DFT results

Calculations on tricarbonyl(trimethylenemethane)ruthenium adsorbed on hydroxylated monoclinic HfO2(-111), with 2.3 terminal OH and 2.3 bridging OH per nm² (1.31 nm² cell, gas at 10 Pa) with transition-state theory on r2SCAN+rVV10 (remark: not checked against measurements) yield a log10 θeq of the intact molecule at 250 °C, neglecting reactions of -5.5. Calculations on the reaction [C5H7O2]* + Ru(cymene)(chd) → [C5H7O2]Ru(cymene)* + chd (Ru(cymene)(chd) = (1,3-cyclohexadiene)(p-cymene)ruthenium) at a full inhibitor layer of acetylacetone (enol) (bound by Hacac → C5H7O2* + ½ H2; 3.4 per nm²) on clean (100) surface of TiN (1.78 nm² cell, gas at 10 Pa) with transition-state theory on r2SCAN+rVV10 (remark: not checked against measurements; from a constrained structure, not a true saddle; its electronic state is in doubt; with estimated vibrations) yield an activation energy of the reaction from the adsorbed state, from the local Arrhenius slope at 250 °C of 5.38 eV, a log10 of the pre-exponential factor for the reaction from the adsorbed state in s⁻¹ at 250 °C of 12.6 and a log k (base 10, k in s⁻¹) for the surface reaction from the adsorbed state at 250 °C of -39.3. With rev-vdW-DF2//r2SCAN+rVV10, we obtain for the reaction N-H* + Hf(MeCp)2Me(OMe) → N-Hf(MeCp)2(OMe)* + CH4 (Hf(MeCp)2Me(OMe) = methoxo(methyl)bis(methylcyclopentadienyl)hafnium) on α-cristobalite SiO2(101) surface with 4.9 NH2 groups per nm² (1.63 nm² cell) (remark: not checked against measurements; the slab has a lower form; the surface is metastable, as it has a lower form) an energy of the adsorbed products relative to the separated reactants of -1.65 eV, a ΔE, separated reactants → separated products of -1.43 eV and a product desorption energy of 0.22 eV.